bare tetragonal SrTiO3(001), SrO-ended, ordered monolayer of the carboxylic acid C11H5F17O2 (R-COOH → RCOO* + H*, R = 1H,1H,2H,2H-perfluorodecyl, H* on a surface anion)
functional: optB88-vdW on rev-vdW-DF2 geometries
remark: not checked against measurements; a small difference, which magnifies errors
differential reaction energy per molecule from 1.65 to 2.20 molecules/nm² (negative = favorable): -2.8 eV
differential reaction energy per molecule from 2.20 to 3.30 molecules/nm² (negative = favorable): -3.3 eV